Computed values

At the DFT-r2SCAN level, As on the Al sublattice at the As-terminated core of the 60° perfect dislocation in AlAs in F-43m (Burgers vector 1/2⟨110⟩, line along ⟨110⟩, glide plane (111), core structure: glide set, with a 5/7 ring and a single period, one defect per 16.1 Å of line) shows a distance from As to its nearest atom (at the core, charge +2) of 2.45 Å, a Löwdin charge of As (at the core, charge +2) of 0.19 e, a distance of its best site from the core's centre (charge +2) of 1.8 Å and an excess Voronoi volume of its best site in the clean core (charge +2) of -3.4 %.

At the DFT-r2SCAN level, As-on-Ga antisite at the As core of a Lomer dislocation in GaAs in F-43m (Burgers vector 1/2⟨110⟩, line along ⟨110⟩, glide plane (001), core structure: 5/7 ring, one defect per 16.0 Å of line) (remark: the crystal between the cell's cores is strongly sheared) shows a distance from As to its nearest atom (at the core, charge 0) of 2.55 Å, a Löwdin charge of As (at the core, charge 0) of 0.18 e, a distance of its best site from the core's centre (charge 0) of 3.2 Å and an excess Voronoi volume of its best site in the clean core (charge 0) of 18.9 %.

At the DFT-r2SCAN level, Si-site As at the C core of the vacancy-type Frank partial dislocation in SiC in P6₃mc (polytype 4H, Burgers vector b = 1/4[0001], line sense ⟨11-20⟩, fault lying in (0001), best core structure located, defects 12.3 Å apart along the core) shows a distance from As to its nearest atom (at the core, charge +1) of 1.91 Å, a Löwdin charge of As (at the core, charge +1) of 0.90 e, a distance of its best site from the core's centre (charge +1) of 2.6 Å and an excess Voronoi volume of its best site in the clean core (charge +1) of 10.4 %.